Computed values

Ta-W compound TaW₂ in Fmmm, biaxially strained by +1.2% in the (001) plane by DFT-PBE => lattice constant a 3.254 Å, lattice constant b 4.628 Å, lattice constant c 13.47 Å, density 17.96 g/cm³, mean distance to the nearest neighbour 2.746 Å, shortest distance from W to its first shell of neighbours 2.718 Å
SrFeCO₂ in P4/mmm by DFT-PBE => volume 12 Å³ per atom